Computed values

[HSE06] O vacancy in the interfacial region of orthorhombic HfO2(100) on amorphous Al2O3, 2.1 Å inside o-HfO2 from interface #2, site with 3 Hf neighbours (remark: one site in one model; a metastable level; this method missed its lab check): Franck–Condon level for the 0 → -1 charge change, measured up from the VBM of orthorhombic HfO2 = 6.09 eV, lattice relaxation energy following the vertical 0 → -1 transition = 0.71 eV, Franck–Condon level for the -1 → 0 charge change, measured up from the VBM of orthorhombic HfO2 = 4.41 eV, lattice relaxation energy following the vertical -1 → 0 transition = 0.97 eV, configuration coordinate displacement ΔQ for the 0/-1 transition = 3.2 amu^½ Å
[HSE06] O vacancy in the interfacial region of orthorhombic HfO2(100) on amorphous SiO2, 1.8 Å inside o-HfO2 from interface #2, site with 3 Hf neighbours (remark: one site in one model; a metastable level; not converged with the cell's size; this method missed its lab check; includes rebonding): Franck–Condon level for the -1 → -2 charge change, measured up from the VBM of orthorhombic HfO2 = 5.97 eV, lattice relaxation energy following the vertical -1 → -2 transition = 0.92 eV, Franck–Condon level for the -2 → -1 charge change, measured up from the VBM of orthorhombic HfO2 = 4.10 eV, lattice relaxation energy following the vertical -2 → -1 transition = 0.95 eV, configuration coordinate displacement ΔQ for the -1/-2 transition = 6.7 amu^½ Å